When the reaction Ru(PhEt)(Et-chd) → Ru(PhEt)* + Et-chd (Ru(PhEt)(Et-chd) = (1-ethyl-1,4-cyclohexadiene)(ethylbenzene)ruthenium) at a full inhibitor layer of acetic acid (bound by AcOH + OH* → C2H3O2* + H2O; 3.4 per nm²), less one molecule per cell, on amorphous SiO2 with 4.1 OH per nm² (1.45 nm² cell, gas at 10 Pa) is calculated with transition-state theory on optB88-vdW//r2SCAN+rVV10 (remark: not checked against measurements; crowded by its periodic images; from a constrained structure, not a true saddle; one patch of a glass that a learned potential made; the constraint may raise the top; the separated products may be too high; the slab has a lower form; the true top may be higher; with estimated vibrations), the log10(r_net / s⁻¹) per site at 150 °C, competing reactions neglected is -18.5, the log10(r_net / s⁻¹) per site at 250 °C, competing reactions neglected is -15.4 and the log10(r_net / s⁻¹) per site at 350 °C, competing reactions neglected is -13.2.

We ran transition-state theory on rev-vdW-DF2//r2SCAN+rVV10 on the reaction N-H* + RuCp2 → N-Ru(C5H5)* + CpH (RuCp2 = bis(cyclopentadienyl)ruthenium) on amorphous Si3N4 with 4.3 NH2 and 4.3 NH per nm² (1.16 nm² cell, gas at 10 Pa) (remark: this method missed its lab check on sticking probabilities; its edge-sharing tetrahedra may be unusually reactive; one patch of a glass that a learned potential made; the slab has a lower form) and found that its log10(r_net / s⁻¹) per site at 150 °C, competing reactions neglected is -20.6, its log10(r_net / s⁻¹) per site at 250 °C, competing reactions neglected is -16.8, its log10(r_net / s⁻¹) per site at 350 °C, competing reactions neglected is -14.1 and its log10(r_net / s⁻¹) per site at 450 °C, competing reactions neglected is -12.2.

We ran transition-state theory on rev-vdW-DF2//r2SCAN+rVV10 on the reaction [C4H12NSi]* + Mo(PhEt)2 → [C4H12NSi]Mo(PhEt)* + PhEt (Mo(PhEt)2 = bis(ethylbenzene)molybdenum) at a full inhibitor layer of bis(dimethylamino)dimethylsilane (bound by SiMe2(NMe2)2 + H* → SiC4H12N* + C2H7N; 1.8 per nm²), less one molecule per cell, on amorphous Al2O3 with 7.2 OH per nm² (1.11 nm² cell, gas at 10 Pa) (remark: not checked against measurements; crowded by its periodic images; from a constrained structure, not a true saddle; one patch of a glass that a learned potential made; the slab has a lower form; with estimated vibrations) and found that its log10(r_net / s⁻¹) per site at 150 °C, competing reactions neglected is -24.9, its log10(r_net / s⁻¹) per site at 250 °C, competing reactions neglected is -20.6 and its log10(r_net / s⁻¹) per site at 350 °C, competing reactions neglected is -17.6.

When the reaction [C8H10N]* + HfCp(NMe2)3 → NMe2* + [C8H10N]Hf(C5H5)(NMe2)2* (HfCp(NMe2)3 = (cyclopentadienyl)tris(dimethylamido)hafnium) at a full inhibitor layer of N,N-dimethylaniline (bound by PhNMe2 → C8H10N* + ½ H2; 1.9 per nm²) on bare Ru(0001) (1.57 nm² cell, gas at 10 Pa) is calculated with transition-state theory on rev-vdW-DF2//r2SCAN+rVV10 (remark: not checked against measurements; from a constrained structure, not a true saddle; the final products' energy is unknown; with estimated vibrations), the log10(r_net / s⁻¹) per site at 150 °C, competing reactions neglected is -59.6, the log10(r_net / s⁻¹) per site at 250 °C, competing reactions neglected is -49.6 and the log10(r_net / s⁻¹) per site at 350 °C, competing reactions neglected is -42.7.

We ran transition-state theory on HSE06-D3(BJ)//r2SCAN+rVV10 on the reaction [C4H10O3P]H* + HfCl4 → [C4H10O3P]HfCl3* + HCl at a full inhibitor layer of butylphosphonic acid (bound by BuPO3H2 + OH* → PC4H10O3* + H2O; 3.4 per nm²), less one molecule per cell, on a-TiO2 slab with 4.1 surface OH per nm² (at a gas pressure of 10 Pa, in a 1.46 nm² simulation cell) (remark: not checked against measurements; an unconfirmed saddle; one patch of a glass that a learned potential made; the reference layer relaxed to a lower form; the separated products may be too high; with estimated vibrations) and found that its log10(r_net / s⁻¹) per site at 150 °C, competing reactions neglected is 4.1, its log10(r_net / s⁻¹) per site at 250 °C, competing reactions neglected is 4.1 and its log10(r_net / s⁻¹) per site at 350 °C, competing reactions neglected is 4.1.

We ran transition-state theory on rev-vdW-DF2//r2SCAN+rVV10 on the reaction tBuCOOH → O2CtBu* + H* (by O-H scission, with the H going to the surface's N; tBuCOOH = pivalic acid) on pristine TiN(100) (at a gas pressure of 10 Pa, in a 1.16 nm² simulation cell) (remark: this method missed its lab check on sticking probabilities; no saddle was found; the product can fall back, so it assumes a further step that takes 1 s) and found that its log10(r_net / s⁻¹) per site at 150 °C, competing reactions neglected is 4.4, its log10(r_net / s⁻¹) per site at 250 °C, competing reactions neglected is 2.0, its log10(r_net / s⁻¹) per site at 350 °C, competing reactions neglected is -0.5 and its log10(r_net / s⁻¹) per site at 450 °C, competing reactions neglected is -2.3.

We ran transition-state theory on rev-vdW-DF2//r2SCAN+rVV10 on the reaction SiMe3(NEt2) → C7H18NSi* + H* (by C-H scission; SiMe3(NEt2) = (diethylamino)trimethylsilane) on clean copper (111) surface (at a gas pressure of 10 Pa, in a 0.88 nm² simulation cell) (remark: this method missed its lab check on sticking probabilities; assumes that the H is carried off) and found that its log10(r_net / s⁻¹) per site at 150 °C, competing reactions neglected is 0.4, its log10(r_net / s⁻¹) per site at 250 °C, competing reactions neglected is 0.2, its log10(r_net / s⁻¹) per site at 350 °C, competing reactions neglected is 0.0 and its log10(r_net / s⁻¹) per site at 450 °C, competing reactions neglected is -0.1.

We ran transition-state theory on HSE06-D3(BJ)//r2SCAN+rVV10 on the reaction [C4H9O3P]H* + Hf(MeCp)2Me(OMe) → [C4H9O3P]Hf(MeCp)2(OMe)* + CH4 (Hf(MeCp)2Me(OMe) = methoxo(methyl)bis(methylcyclopentadienyl)hafnium) at a full inhibitor layer of butylphosphonic acid (bound by BuPO3H2 + OH* → PC4H10O3* + H2O; 3.3 per nm²), less one molecule per cell, on a-HfO2 slab with 6.7 surface OH per nm² (at a gas pressure of 10 Pa, in a 1.19 nm² simulation cell) (remark: not checked against measurements; an unconfirmed saddle; one patch of a glass that a learned potential made; with estimated vibrations) and found that its log10(r_net / s⁻¹) per site at 150 °C, competing reactions neglected is -1.8, its log10(r_net / s⁻¹) per site at 250 °C, competing reactions neglected is -1.2 and its log10(r_net / s⁻¹) per site at 350 °C, competing reactions neglected is -1.2.

We ran transition-state theory on optB88-vdW//r2SCAN+rVV10 on the reaction Si-H* + SiH4 → Si-SiH3* + H2 on Si0.5Ge0.5(100)-(2×1), with one H on each dimer atom (1.22 nm² cell, gas at 10 Pa) (remark: r2SCAN+rVV10 missed its lab check on sticking probabilities; one random arrangement of the alloy; other bonds change too; with estimated vibrations) and found that its log10(r_net / s⁻¹) per site at 150 °C, competing reactions neglected is -20.1, its log10(r_net / s⁻¹) per site at 250 °C, competing reactions neglected is -15.8, its log10(r_net / s⁻¹) per site at 350 °C, competing reactions neglected is -12.8 and its log10(r_net / s⁻¹) per site at 450 °C, competing reactions neglected is -10.6.

We ran transition-state theory on optB88-vdW//r2SCAN+rVV10 on the reaction HfI4 → HfI3* + I* at a full inhibitor layer of acetic acid (bound by AcOH → C2H3O2* + ½ H2; 7.4 per nm²), less one molecule per cell, on clean tungsten (110) surface (at a gas pressure of 10 Pa, in a 1.48 nm² simulation cell) (remark: not checked against measurements; the inhibitors move aside, over an unknown barrier; the product can fall back, so it assumes a further step that takes 1 s; with estimated vibrations) and found that its log10(r_net / s⁻¹) per site at 150 °C, competing reactions neglected is -26.3, its log10(r_net / s⁻¹) per site at 250 °C, competing reactions neglected is -24.0 and its log10(r_net / s⁻¹) per site at 350 °C, competing reactions neglected is -22.4.

We ran transition-state theory on optB88-vdW//r2SCAN+rVV10 on the reaction BuPO3H2 → O2P(OH)Bu* + H* (by O-H scission; BuPO3H2 = butylphosphonic acid) on amorphous WO3 with 4.1 OH per nm² (a model of tungsten's native oxide) (1.46 nm² cell, gas at 10 Pa) (remark: r2SCAN+rVV10 missed its lab check on sticking probabilities; a lower path may exist; one patch of a glass that a learned potential made; the product can fall back, so it assumes a further step that takes 1 s; the product is barely a minimum; with estimated vibrations) and found that its log10(r_net / s⁻¹) per site at 150 °C, competing reactions neglected is -6.8, its log10(r_net / s⁻¹) per site at 250 °C, competing reactions neglected is -5.7, its log10(r_net / s⁻¹) per site at 350 °C, competing reactions neglected is -6.5 and its log10(r_net / s⁻¹) per site at 450 °C, competing reactions neglected is -7.9.

We ran transition-state theory on rev-vdW-DF2//r2SCAN+rVV10 on the reaction aniline → C6H6N* + H* (by C-H scission, with the H going to the surface's O) on (110)-oriented Mo with a (2×1) superstructure of O in threefold hollows (one O per two surface Mo atoms) (at a gas pressure of 10 Pa, in a 1.12 nm² simulation cell) (remark: this method missed its lab check on sticking probabilities; the product can fall back, so it assumes a further step that takes 1 s; with estimated vibrations) and found that its log10(r_net / s⁻¹) per site at 150 °C, competing reactions neglected is -7.5, its log10(r_net / s⁻¹) per site at 250 °C, competing reactions neglected is -8.8, its log10(r_net / s⁻¹) per site at 350 °C, competing reactions neglected is -9.7 and its log10(r_net / s⁻¹) per site at 450 °C, competing reactions neglected is -10.3.